a free-standing (-201) film of 6 cation layers cut from β (C2/m) Ga2O3, indexed on a 12.2 × 3.0 × 5.8 Å cell, 2×1 cell, with 2 × (O replaced by NH) on each face per 45 Å² cell by r2SCAN+rVV10 (remark: not checked against measurements) → mean bond length of NH bound to 3 cations (at the surface) 1.93 Å, mean Bader charge of NH bound to 3 cations (at the surface) -1.05 e, mean bond length of O bound to 3 cations (at the surface) 1.89 Å, mean Bader charge of O bound to 3 cations (at the surface) -1.28 e, mean bond length of O bound to 4 cations (at the surface) 2.04 Å, mean Bader charge of O bound to 4 cations (at the surface) -1.31 e
a free-standing (011) film of 8 cation layers cut from polar orthorhombic (Pca21) HfO2, polar axis c, with 3 × (O replaced by NH) on each face per 37 Å² cell by r2SCAN+rVV10 (remark: not checked against measurements) → mean bond length of NH bound to 3 cations (at the polarization's positive face) 2.25 Å, mean Bader charge of NH bound to 3 cations (at the polarization's positive face) -1.22 e, mean bond length of NH2 bound to 2 cations (at the polarization's positive face) 2.36 Å, mean Bader charge of NH2 bound to 2 cations (at the polarization's positive face) -0.66 e, mean bond length of O bound to 3 cations (at the polarization's positive face) 2.13 Å, mean Bader charge of O bound to 3 cations (at the polarization's positive face) -1.34 e